Simulation summary

[MACE-MPA-0 (machine-learned potential)] Nb2Co3Al (P63/mmc) (remark: without LO-TO splitting): top zone-centre optical mode = 419 cm-1
[DFT-PBEsol] L12 Fe3Ga, molybdenum atom occupying a gallium lattice site, 1 out of 8 (remark: doubtful): density of states within about 0.4 eV of the Fermi energy = 0.785 states/eV per atom, spin polarization around the Fermi energy = -24.17 %, M_tot per cell = 51.19 μB, max. atomic spin moment m_s = 2.295 μB
[optPBE-vdW] monoclinic Ga7P3As2Sb2 (Cm), neutral fluorine interstitial, 42-atom supercell, referenced to the pure elements (remark: doubtful: it includes the strain energy of another functional's geometry): defect formation energy = -2.33 eV
[DFT-r2SCAN] ScHfIr2, film, in (100) orientation,, ~9 Å thick ({110} of the parent cubic lattice), outermost Ir replaced by Rh (remark: doubtful): density of states within about 0.2 eV of the Fermi energy = 0.578 states/eV per atom
[PET-OMat-S (machine-learned potential)] orthorhombic Zr4Sn (Imma): heat of formation = -0.22 eV per atom
[HSE12] orthorhombic Y6CoCu5 (Immm), (001) face, 7.2 Å thick film: work function = 3.18 eV
[MACE-MPA-0 (machine-learned potential)] Ca3Cu7MgZn (R3m): V/N = 17.5 Å³ per atom
[optB86b-vdW] BaCuSn (C2/m), (010) surface, 8.7 Å film (remark: doubtful: it includes the strain energy of another functional's geometry): specific surface energy = 0.91 J/m2